Computed values

formula  symmetry  theory  result
SrCaAu  No. 107  r²SCAN  electronic density of states N(E<sub>F</sub>) with SO coupling 0.86 per eV per atom
NaScPuCl6  P-31c  r2SCAN+rVV10  magnetization M 0.67 μB per atom
MgSn<sub>2</sub>Te<sub>4</sub>  No. 12  r2SCAN+rVV10  VBM-referenced center of mass of the occupied Te 5p partial DOS -2.71 eV
VNiP  Pnma  r²SCAN  occupation n_3d per V atom 4.1; occupied V 3d band center relative to the Fermi level -2.23 eV; occupation n_3d per Ni atom 8.8; occupied Ni 3d band center relative to the Fermi level -2.92 eV; occupation n_3p per P atom 3.9; occupied P 3p band center relative to the Fermi level -5.64 eV
NaCoNbS<sub>3</sub>  No. 11  r²SCAN  V<sub>zz</sub>(Na) 0.62 ×10²¹ V/m²; EFG asymmetry parameter η at the Na site 0.36; magnitude of the Na quadrupole coupling constant 1.56 MHz; highest NQR transition frequency for Na 0.797 MHz; V<sub>zz</sub>(Co) 4.27 ×10²¹ V/m²; EFG asymmetry parameter η at the Co site 0.55
Sc3Zr3RuBi2  P-62m  r²SCAN  V<sub>zz</sub>(Bi) 2.49 ×10²¹ V/m²; EFG asymmetry parameter η at the Bi site 0.00; magnitude of the Bi quadrupole coupling constant 25.4 MHz; highest NQR transition frequency for Bi 4.23 MHz
RbYSe<sub>4</sub>  No. 125  r2SCAN+rVV10  ratio of bulk to shear moduli (K/G) 1.68; longitudinal sound velocity 3.86 km s⁻¹; transverse speed of sound 2.22 km s⁻¹; average acoustic velocity 2.47 km s⁻¹; Debye temperature T<sub>D</sub> 243 K; amorphous limit of the lattice thermal conductivity 0.50 W/(m K)
YMnS<sub>3</sub>  No. 62  r²SCAN  D(E<sub>F</sub>) 0.11 per eV per atom